Formula & Space group & Method & Result \\
\hline
orthorhombic IrO3Sr & - & DFT (r2SCAN) & average Sr Bader charge 1.63 e; average Ir Bader charge 1.73 e; average O Bader charge -1.12 e \\
AuGaSc & P-62m & DFT (r2SCAN) & volume per atom 18 A^3/atom \\
Br6FLi4Mo & F-43m & hybrid DFT (HSE06) & calculated bandgap 3.2 eV \\
AlGePr & I41md & DFT (r2SCAN) & solar absorptivity of the opaque material 46 %; visible light transmittance of a 10 nm film 26 %; hyperbolic bandwidth 0.00 eV; average imaginary part of the interband relative permittivity (800–2500 nm) 42 \\
Br6IPa & C2/m & r2SCAN+rVV10 & effective mass of holes in the b direction 3.3 m_0; hole effective mass at 5 degrees from the direction perpendicular to the ab plane 3.8 m_0; m_h at 5° to [100] 16 m_0 \\
Cr3NPd & P-4m2 & DFT (r2SCAN) & shear elastic modulus 80.5 GPa; E-modulus 204 GPa; Poisson ratio 0.27; calculated density 7.31 g cm⁻³; bulk modulus (K) 148 GPa; universal anisotropy index (5G_V/G_R + K_V/K_R − 6) 0.07 \\
Br2I4K2Tc & C2/m & r2SCAN+rVV10 & volume per atom 35 A^3/atom \\
ZrW2O8 (zirconium tungstate) & P-3m1 & r2SCAN+rVV10 & effective mass of conduction electrons within the a–b plane 0.65 m_0; electron mass parallel to the c-axis 5.1 m_0 \\